DFT results

One impact of a neutral 50 eV Ar atom on α-quartz SiO₂(0001) with 9.7 geminal silanols per nm² after 9.7 OH per nm² were exchanged for F (normal incidence, aimed 0.1 Å from the highest Si atom, on a line passing 0.91 Å from an F 1.3 Å above the top and 0.10 Å from an Si at the top, slab at 0 K, at the moment of greatest force on the projectile) was studied in r²SCAN+rVV10 on r²SCAN geometries (remark: not checked against measurements; one trajectory, not a mean), where its potential energy (relative to the slab at rest and the projectile far away) equals 14.72 eV.
One impact of a neutral 50 eV Ar atom on Mo(110), with half a layer of O in threefold hollows (2×1) (incident along the normal, aimed at a point 0.1 Å from the middle of the widest gap between the top atoms, on a line that passes 1.57 Å from Mo 0.1 Å below the top and 1.60 Å from Mo 0.1 Å below the top, slab at 0 K, at the moment of the greatest force on the projectile) was studied in r²SCAN+rVV10 on r²SCAN geometries (remark: not checked against measurements; one trajectory, not a mean), where its potential energy (relative to the slab at rest and the projectile far away) equals 29.42 eV.
Within PBEsol on r²SCAN geometries, one impact of a neutral 50 eV Ar atom on chlorinated monoclinic HfO₂(1̄11) bearing 2.3 terminal Cl/nm² and 6.9 μ-Cl/nm² (incident along the surface normal, impact point 0.1 Å from the centre of the widest gap among the topmost atoms, path 0.14 Å from O at 0.6 Å below the top and 1.89 Å from Hf at 0.1 Å below the top, substrate at 0 K, snapshot at maximum force on the projectile) (remark: not checked against measurements; one trajectory, not a mean) is found to have a potential energy (relative to the slab at rest and the projectile far away) of 18.68 eV.
Within r2SCAN meta-GGA, one impact of a neutral 50 eV Ar atom on H-passivated 2×1 Si(100) surface with each dimer atom capped by a single H (incident at 75° from the normal, on a line that passes 1.98 Å from H 1.4 Å above the top and 1.01 Å from H 1.4 Å above the top, slab at 0 K, at the moment of the greatest force on the projectile) (remark: not checked against measurements; one trajectory, not a mean) is found to have a potential energy (relative to the slab at rest and the projectile far away) of 2.50 eV.
One impact of a neutral 50 eV Ar atom on clean Ge(100) (p(2×2), buckled dimers) (normal impact on a slab at 0 K, aimed 0.1 Å away from the topmost Ge, with a top Ge atom 0.10 Å off the incident axis and another Ge, 1.6 Å deep, 1.87 Å off it, taken when the force acting on the projectile is strongest) was studied in RPBE on r²SCAN geometries (remark: not checked against measurements; one trajectory, not a mean), where its potential energy (relative to the slab at rest and the projectile far away) equals 31.76 eV.